Simulation summary

## w-aluminum nitride, $\mathrm{Tc_{Al}}$ center, charge -1, spin 5/2, about C3v symmetry, nucleus: Al with 4 N at 1.89 Å, 5.05 Å from the atom with the most spin
DD-PBE0 on HSE06 geometries results
quadrupole coupling eQVzz/h of ²⁷Al: 0.75 MHz
net spin on the atom (in its Voronoi cell): 0.005 electrons